Simulation summary

We ran TASK on an In vacancy near the In-terminated InAs(001)/HfO2 interface (InAs side of interface 2 between the lower cation-terminated InAs(001) surface and HfO2, depth 1.0 Å, site bonded to 2 As and 2 O) (remark: one site in one model; a metastable level in HSE06; the defect moves or rebonds away from this site; the same calculation in HSE06 missed its lab check) and found that its transition level above valence band of InAs (+3/+2) is 0.28 eV.